## AuAgMg4Eu2 [Amm2, orthorhombic]
DFT-r2SCAN results
E_mix (ref. EuMg2Au and EuMg2Ag, both Cmcm): 1.358 meV per atom
polycrystalline Poisson's ratio ν (Hill average): 0.270
polycrystalline longitudinal sound velocity: 3.487 km s⁻¹
vt (polycrystal): 1.957 km s⁻¹
θD from the mean sound velocity: 221.5 K